Computed values

Within r²SCAN ΔSCF on r²SCAN+rVV10 geometries, a Te atom (bonded to 2 C) of gaseous diisopropyltellurium (Te(iPr)2) (molecule in isolation) (remark: its lab check passed, but lacked some of these elements) is found to have a core-level Te 3d5/2 binding-energy shift (relative to Te bonded to 2 C in gaseous TeEt2) of -0.33 eV, an initial-state part of the Te 3d5/2 shift (relative to Te bonded to 2 C in gaseous TeEt2) of -0.13 eV and a final-state (screening) part of the Te 3d5/2 shift (relative to Te bonded to 2 C in gaseous TeEt2) of -0.20 eV.